Computed values

At the DFT code (LDA) level, Sb in Ag at 220 °C and +0.6 GPa (remark: positive pressure is hydrostatic tension) shows a solute-vacancy binding energy of 0.386 eV, an exchange barrier of 0.534 eV, a solute's relaxation volume of 7.70 Å³ and a log10 of the solute's D in cm²/s of -17.81. At the VASP (PBE) level, Tl in Cu at 330 °C and −0.3 GPa (remark: positive pressure is hydrostatic tension) shows a solute-vacancy binding energy of 0.392 eV, a solute's relaxation volume of 13.7 Å³, an activation energy of the solute's diffusion of 1.47 eV and a log10 of the solute's D in cm²/s of -14.35.